Computed values

At the r2SCAN level, an O atom (bonded to 1 Ga and 2 Zn; 3.79 Å from the defect) at interstitial H (charge +1; as a hydroxyl; nearest metals Zn at 2.4 Å, In at 2.5 Å, Zn at 2.8 Å, Zn at 2.9 Å and Ga at 3.2 Å) in a-InGaZnO4 (low density, 4.75 g/cc) (remark: not checked against measurements; a learned potential made the glass; includes a lasting rearrangement of the glass; without the cell's charged background, about 0.2 eV higher per unit of positive charge; with the core hole its sign may differ) shows an initial-state O 1s core-level binding energy shift relative to the O average in the defect-free film of -0.78 eV and an O 1s binding energy shift in the initial-state approximation, relative to the same atom without the defect of -0.12 eV.